Simulation summary

* Ca₂Pt₃Cu (R3̄m), neutral Cu_Ca, 24-atom supercell, elemental reference states: r2SCAN+SOC (remark: doubtful: it includes the strain energy of another functional's geometry) energy of formation 2.34 eV
* Sn₃GeO₈ (Cm), neutral Oᵢ, 36-atom supercell, elemental reference states: DFT (LDA) (remark: doubtful: it includes the strain energy of another functional's geometry) energy of formation 1.10 eV
* MgRhCu₂ (P4/mmm), neutral Cu_Rh, 32-atom supercell, elemental reference states: DFT-r2SCAN energy of formation 0.31 eV
* YNi₃Si₃ (I4/mmm), neutral V_Si (4-fold site), 28-atom supercell, elemental reference states: DFT-HSE06 (remark: doubtful: it includes the strain energy of another functional's geometry) energy of formation 2.51 eV
* Ru₆Al₅P (Immm), neutral Al_Ru (next to 6 Al, 2 P and 6 Ru), 24-atom supercell, elemental reference states: DFT-PBEsol energy of formation -0.01 eV
* Pt₃Cu₅ (Cmmm), neutral V_Pt (next to 10 Cu and 2 Pt), 32-site supercell, μ_Pt at the Pt-rich limit: DFT-HSE06 (remark: doubtful: it includes the strain energy of another functional's geometry) energy of formation 1.51 eV
* CoAl4 (I4/mmm), neutral Al vacancy (13-fold site), 25-atom cell, Co-rich: DFT-r2SCAN energy of formation 2.03 eV
* Hf5Sb3 (Fmmm), neutral Hf vacancy (4-fold site), 32-atom cell, Hf-rich: DFT-HSE06 (remark: doubtful: it includes the strain energy of another functional's geometry) energy of formation 1.21 eV
* Ca5Y3S8 (R-3m), neutral Y vacancy, 32-atom cell, from the pure elements: DFT-r2SCAN (remark: doubtful) energy of formation 1.87 eV
* ZrSSe (P2/m), neutral Zr vacancy (next to 2 S and 4 Se), 24-atom cell, from the pure elements: DFT (LDA) (remark: doubtful: it includes the strain energy of another functional's geometry) energy of formation 7.11 eV
* La₂Pd₂Bi (P4/mbm), neutral Bi_Pd, 30-atom supercell, elemental reference states: r2SCAN+SOC (remark: doubtful: it includes the strain energy of another functional's geometry) energy of formation 0.53 eV
* PbPdO₂ (Imma), neutral Pb_Pd, 32-atom supercell, elemental reference states: r2SCAN+rVV10 energy of formation 0.46 eV
* Ga3SiCN3 (Pm), neutral N-on-Ga antisite (site 1 of 3), 32-atom cell, from the pure elements: LAK (remark: doubtful: it includes the strain energy of another functional's geometry) energy of formation 6.61 eV
* TiW₂Al₅ (P4/mmm), neutral Al_Ti, 32-atom supercell, elemental reference states: DFT-HSE06 (remark: doubtful: it includes the strain energy of another functional's geometry) energy of formation 0.25 eV
* HfCu₈In₃ (P1), neutral V_In (next to 12 Cu, 3 Hf and 1 In), 36-atom supercell, elemental reference states: DFT-PBEsol energy of formation 1.43 eV
* MgCd₅Te₆ (P4̄m2), neutral Mg_Cd (site 1 of 3), 24-atom supercell, elemental reference states: DFT (LDA) energy of formation -0.89 eV
* Zr2GaN (R3m), neutral Zr vacancy (site 1 of 2), 28-atom cell, from the pure elements: DFT (LDA) (remark: doubtful: it includes the strain energy of another functional's geometry) energy of formation 4.01 eV
* TaMoS₂Te₂ (Pm), neutral Moᵢ, 24-atom supercell, elemental reference states: OFR2 (remark: doubtful: it includes the strain energy of another functional's geometry) energy of formation 1.29 eV
* BaCuPS₄ (I4̄), neutral V_P, 28-atom supercell, elemental reference states: DFT (LDA) energy of formation 1.65 eV
* Cu₈Sn (I4/mmm), neutral V_Cu (next to 10 Cu and 2 Sn), 27-site supercell, μ_Cu at the Cu-rich limit: MACE-MPA-0 (machine-learned potential) energy of formation 0.67 eV
* CaZr₂Zn₆ (P6/mmm), neutral V_Zn, 27-atom supercell, elemental reference states: SevenNet-l3i5 (machine-learned potential) (remark: doubtful: the cell's symmetry or starting geometry may have kept it from a lower structure) energy of formation 1.28 eV
* Na (Im3̄m), neutral V_Na, 32-atom supercell, elemental reference states: DFT (LDA) energy of formation 0.39 eV [measured: Na (bcc, Im-3m): vacancy formation energy 0.4 eV (approximate, may include vacancy clusters)]
* In₃Ga₃S₈ (Imm2), neutral V_In (6-fold site), 28-atom supercell, elemental reference states: optPBE-vdW (remark: doubtful: it includes the strain energy of another functional's geometry) energy of formation 0.05 eV
* K₂N₂O₅ (P1), neutral V_O (site 5 of 5), 54-atom supercell, elemental reference states: DFT-r2SCAN energy of formation 2.58 eV